non-crystalline InGaZnO4, O atom (bonded to 3 In and 1 Ga; 3.34 Å from the defect) at an O vacancy holding two H (charge +2; as one H on metal and a hydroxyl; the missing O was bonded to 3 In; nearest metals In at 2.0 Å, In at 2.1 Å, In at 2.3 Å, Zn at 3.1 Å and In at 3.2 Å) by r²SCAN (remark: not checked against measurements; a learned potential made the glass; without the cell's charged background, about 0.2 eV higher per unit of positive charge; with the core hole its sign may differ) → O 1s binding energy shift in the initial-state approximation, relative to the O mean in the pristine film 0.73 eV, change in the atom's initial-state O 1s binding energy on introducing the defect 0.05 eV
a-GaZnO (Ga:Zn = 1:2), O atom (bonded to 4 Zn; 3.93 Å from the defect) at interstitial H (charge +1; as a hydroxyl; nearest metals Zn at 2.5 Å, Zn at 2.7 Å, Zn at 2.8 Å, Ga at 2.8 Å and Ga at 3.1 Å) by r²SCAN (remark: not checked against measurements; a learned potential made the glass; includes a lasting rearrangement of the glass; without the cell's charged background, about 0.2 eV higher per unit of positive charge; with the core hole its sign may differ) → O 1s binding energy shift in the initial-state approximation, relative to the O mean in the pristine film 0.03 eV, change in the atom's initial-state O 1s binding energy on introducing the defect 0.09 eV